{"compound": "Sr2HfSnO6", "space_group": "I4/m", "method": "DFT (PBEsol)", "E_f [eV/atom]": -2.89}
{"compound": "PtPdSi", "space_group": "F-43m", "system": "(001)-plane biaxial strain: +3%", "method": "DFT (PBE)", "cell volume per atom [Å^3/atom]": 16.2}
{"compound": "Al3InAs4", "space_group": "P-43m", "method": "GFN1-xTB (tight binding)", "cell volume per atom [Å^3/atom]": 22.6}
{"compound": "Ge3Si3N8", "space_group": "P-6", "system": "+2% uniaxial strain along [0001]", "method": "DFT (PBEsol)", "hole eff. mass (directional harmonic avg.) [m_e]": 1.224, "σ_uniaxial (tensile > 0) [GPa]": 8.174}
{"compound": "WRe3O12", "space_group": "Pmm2", "method": "DFT (LDA)", "cell volume per atom [Å^3/atom]": 11.7}
{"compound": "SnPtS4", "space_group": "P2/m", "system": "(100) plane strained biaxially by +2%, remaining dimensions unchanged", "method": "HSE06@PBE", "theoretical E_g [eV]": 1.23}
{"compound": "TlCoAlF6", "space_group": "P321", "method": "PBE+U", "largest atomic spin magnetic moment [Bohr magnetons]": 2.820}
{"compound": "FeMn2PtNi4", "space_group": "P4mm", "method": "DFT (PBE)", "electron spin polarization in an energy window around E_F [%]": -34.49, "largest atomic spin magnetic moment [Bohr magnetons]": 3.385}
{"compound": "Mg3ZnO4", "space_group": "Pmm2", "system": "(010)-plane biaxial strain: +1.5%", "method": "rigid-ion Morse (force field)", "cell volume per atom [Å^3/atom]": 11.4}
{"compound": "Al4P3As", "space_group": "Amm2", "method": "LDA (VWN)", "electron effective mass [m_e]": 0.30}
{"compound": "Hf2P3I3", "space_group": "Pm", "system": "(001)-plane biaxial strain: +2%", "method": "PBE+D3(BJ)", "longest P–neighbour distance in the first coordination sphere [Å]": 2.218, "strain perpendicular to the (001) plane [%]": -1.519}
{"compound": "GaAlP2", "space_group": "R3m", "method": "DFT (PBEsol)", "remark": "without LO-TO splitting", "highest Γ-point phonon frequency [cm^-1]": 457}
{"compound": "Li4Ag2ZnGe", "space_group": "R3m", "method": "DFT (PBEsol)", "lattice parameter a [Å]": 4.374, "length of lattice vector c [Å]": 21.41, "calculated density [g/cm3]": 5.358, "⟨d_NN⟩ [Å]": 2.643}
{"compound": "PtPdNi2Si4", "space_group": "Pm", "system": "(100)-plane biaxial strain: +1%", "method": "CHGNet 0.3.0 (machine-learned potential)", "cell volume per atom [Å^3/atom]": 13.8}
{"compound": "TiNb4VN6", "space_group": "Pmm2", "method": "DFT (r2SCAN)", "cell volume per atom [Å^3/atom]": 10.2}
{"compound": "Hf4W3", "space_group": "Imm2", "system": "constrained to the Hf4Nb3 lattice", "method": "DFT (LDA)", "⟨d_NN⟩ [Å]": 2.702, "average of the 12 shortest interatomic distances from the W site [Å]": 2.991}